Computed values

Within RPBE//rev-vdW-DF2, the reaction Al(acac)(CH3)2* → Al(CH3)2* + acac* on Ru(10-15) (acac: acetylacetonate) (remark: only an estimate, as no saddle converged; further bonds break past the saddle; the top lies below the separated reactants or products) is found to have a forward barrier E_a,fwd, referenced to the adsorbed reactant of -0.11 eV and an energy of the activated complex relative to the reactant in the gas phase of -0.38 eV.